DFT results

* Sn3Tl/a-Al2O3 interface: DFT-r2SCAN (remark: a learned potential made the glass; this method failed a lab check: effective work function on HfO₂) effective work function 4.195 eV
* crystalline V3Hf/a-HfO2 interface, interfacial oxygen 7 nm⁻²: DFT-r2SCAN (remark: a learned potential made the glass; this method failed its lab check) effective work function 3.631 eV
* Ir3Be/a-SiO2 interface: DFT-r2SCAN (remark: a learned potential made the glass) effective work function 4.596 eV, work function of the parted electrode 4.701 eV, unrelaxed work of separation 1.480 J/m²
* HfPb/a-ZrO2 interface: DFT-r2SCAN (remark: a learned potential made the glass; this method failed a lab check: effective work function on HfO₂) effective work function 3.639 eV
* largely disordered NbTl/a-ZrO2 interface, interfacial oxygen 2 nm⁻²: DFT-r2SCAN (remark: a learned potential made the glass; this method failed its lab check) effective work function 3.855 eV
* Cd3Tl/a-ZrO2 interface: DFT-r2SCAN (remark: a learned potential made the glass; this method failed a lab check: effective work function on HfO₂) effective work function 3.904 eV
* Pd3Be/a-HfO2 interface: DFT-r2SCAN (remark: a learned potential made the glass; this method failed a lab check: effective work function on HfO₂) effective work function 4.671 eV
* LaPt/a-HfO2 interface: DFT-r2SCAN (remark: a learned potential made the glass; this method failed a lab check: effective work function on HfO₂) effective work function 3.370 eV
* crystalline Ti3VC4/a-Al2O3 interface, interfacial oxygen 4.5 nm⁻²: DFT-r2SCAN (remark: a learned potential made the glass; this method failed its lab check) effective work function 3.786 eV
* crystalline HfTiN2/a-Al2O3 interface, interfacial oxygen 4.5 nm⁻²: DFT-r2SCAN (remark: a learned potential made the glass; this method failed its lab check) effective work function 4.754 eV
* crystalline W3YC4/a-Al2O3 interface, interfacial oxygen 4.5 nm⁻²: DFT-r2SCAN (remark: a learned potential made the glass; this method failed its lab check) effective work function 4.134 eV
* Pt3Os/a-HfO2 interface: DFT-r2SCAN (remark: a learned potential made the glass; this method failed a lab check: effective work function on HfO₂) effective work function 4.897 eV